Simulation summary

MoCoSi (Pnma, no. 62) by DFT (LDA) => density of states within about 0.4 eV of the Fermi level 0.836 states/eV per atom
BaBi2O6 (P-31m, no. 162), O-site S, 1 in 18 by DFT-r2SCAN => lattice constant a 5.649 Å, lattice constant c 5.834 Å, mean distance from the doped site to its 2 nearest neighbours 2.541 Å, change in volume per atom 2.618 %
MgLaRhSi2 (100) surface (I-4m2, no. 119), 4.1 Å film by HISS => work function 2.93 eV
NbCuAl2 (P4/mmm, no. 123), Cu-site Pd, 1 in 8 by vdW-DF3-opt1 => density of states within about 0.4 eV of the Fermi level 0.317 states/eV per atom
Au2Ag3Zn6, (001) slab, about 10 Å thick (on the ordered crystal's own axes), with Hg for the outermost Au by DFT-HSE06 => work function 4.41 eV
La2BiO2 (I4/mmm), Ru substituting for Bi, 1 in 5 by DFT-HSE06 => density of states within about 0.4 eV of the Fermi level 0.115 states/eV per atom, spin polarisation near the Fermi level 35.84 %, net spin moment of the cell 2.015 μB, largest spin moment on one atom 2.580 μB
La4Pd2Ag5 (100) surface (P2/m, no. 10), 7.4 Å film by HISS => calculated band gap 0.00 eV
CoPt2 (Cmcm, no. 63) by optPBE-vdW => net moment 0.81 μB/atom
TiNb3MoNi (I4/mmm) by DFT-r2SCAN => energy of formation -0.12 eV/atom
WAlO4 (C2/m, no. 12), O-site P (site 1 of 3), 12.5% P by optB86b-vdW => net spin moment of the cell 0.958 μB, largest spin moment on one atom 0.286 μB
ScZrRuIn (P4mm, no. 99) by DFT-r2SCAN => calculated band gap 0.00 eV
orthorhombic-I HfO2 (Pbca), (010) surface, 15.0 Å film by DFT-HSE06 => electron affinity 2.74 eV; vs measured: HfO2 (phase not stated): electron affinity 2.7 eV
Zr2TeSe (Pmc2_1, no. 26) by DFT-HSE06 => density of states within about 0.4 eV of the Fermi level 0.315 states/eV per atom, shear modulus (Hill average) 52.58 GPa, Young's modulus (Hill average) 133.8 GPa, highest zone-centre vibration of the computed cell 239.8 cm⁻¹, Poisson's ratio (Hill average) 0.273, longitudinal speed of sound in a polycrystal 4.835 km/s
Ca2Pt7GaSi3 (I-4m2, no. 119), Si-site As (5-fold site), 1 in 6 by DFT-HSE06 => density of states within about 0.4 eV of the Fermi level 0.249 states/eV per atom
LaAuS2 (10-10) surface (R-3m, no. 166), 7.7 Å film by PET-OMAD-S (machine-learned potential) => surface energy 0.41 J/m2
elpasolite Rb2NaTiF6, F-site O, 1 in 24 by DFT-r2SCAN => net spin moment of the cell 2.999 μB, largest spin moment on one atom 0.768 μB
zinc cyanamide (110) surface (I-42d, no. 122), 6.2 Å film by DFT-HSE06 => mean distance to the nearest neighbour 1.388 Å, distance between the film's outermost nuclei 4.775 Å, shortest distance between two atoms 1.182 Å
W4PtCuAl10 (Fmmm, no. 69), Al-site Zn (next to 6 Al, 1 Cu, 1 Pt and 4 W), 1 in 20 by DFT-r2SCAN => lattice constant a 7.577 Å, lattice constant b 7.558 Å, lattice constant c 16.50 Å, mean distance from the doped site to its 12 nearest neighbours 2.748 Å, change in volume per atom -0.219 %
Y2IrSi (C2, no. 5), Ir-site Pt, 1 in 7 by DFT-HSE06 => density of states within about 0.4 eV of the Fermi level 0.515 states/eV per atom
HfRh4Zn2Si (P4/mmm, no. 123), Si-site Sb, 1 in 4 by AM05 (remark: doubtful: it includes the strain energy of another functional's geometry) => substitution energy 1.55 eV
LaBiO4, (001) film, about 10 Å thick (on the ordered crystal's own axes) by HISS => ionization energy 7.32 eV
La8AsSe4S3 (R-3m, no. 166), La-site Sr (next to 3 S and 3 Se), 1 in 16 by rMS-RPBEl => substitution energy 0.20 eV
Cs2LiYI6 (Fm-3m), neutral Y vacancy, 40-atom cell by DFT-r2SCAN => mean outward shift of the defect site's first shell of neighbours 0.091 Å, largest shift of a host atom 0.137 Å
Au2Sn3 (R-3c), Cd substituting for Au, 1 in 12 by DFT-HSE06 => density of states within about 0.4 eV of the Fermi level 0.374 states/eV per atom
cubic quadruple perovskite Mn7CdO12, neutral Mn monovacancy (4-fold site), 40-atom cell by DFT-r2SCAN => density of states within about 0.4 eV of the Fermi level 0.172 states/eV per atom, spin polarisation near the Fermi level 99.94 %, net spin moment of the cell 47 μB, largest spin moment on one atom 3.576 μB
Sb2Se5 (C2/m) by SevenNet-l3i5+D3(BJ) (machine-learned potential) => volume 29.8 Å³/atom
La2Cr2C3 (C2/m, no. 12), neutral interstitial N, 28-atom cell, from the pure elements by PET-MAD-S 1.6 (machine-learned potential) => defect formation energy -1.32 eV
AgInSn3 (C2/m), (001) surface, 11.6 Å film by DFT-HSE06 => work function 4.05 eV
Zr3CoGe2 (Pnma), (001) surface, 10.4 Å film by PET-OMat-S (machine-learned potential) => surface energy 1.51 J/m2
V9Ir (100) surface (C2/m, no. 12), 18.0 Å film by DFT-PBEsol => density of states within about 0.2 eV of the Fermi level 1.286 states/eV per atom
La3In2 (Immm) by DFT-r2SCAN (remark: doubtful: it includes the strain energy of another functional's geometry) => energy of formation -0.55 eV/atom
Mg2MnCl6, Cl-site S (next to 1 Mg and 2 Mn) in a sheet, 1 in 18 by r2SCAN+rVV10 (remark: doubtful) => calculated gap between filled and empty levels 0.016 eV